ferroelectric orthorhombic ZrO₂, Cd_Zr defect; HSE06; distance from the Cd atom to its nearest neighbour, O (charge 0): 2.13 Å; displacement of the Cd atom from the lattice site (charge 0): 0.10 Å; distance from the Cd atom to its nearest neighbour, O (charge -2): 2.16 Å; displacement of the Cd atom from the lattice site (charge -2): 0.07 Å
Cu₂O in Pn3̄m, Cd_Cu defect; HSE06; distance from the Cd atom to its nearest neighbour, O (charge +1): 2.07 Å; displacement of the Cd atom from the lattice site (charge +1): 0.01 Å; distance from the Cd atom to its nearest neighbour, O (charge 0): 2.20 Å; displacement of the Cd atom from the lattice site (charge 0): 0.44 Å; distance from the Cd atom to its nearest neighbour, O (charge -1): 2.28 Å; displacement of the Cd atom from the lattice site (charge -1): 0.23 Å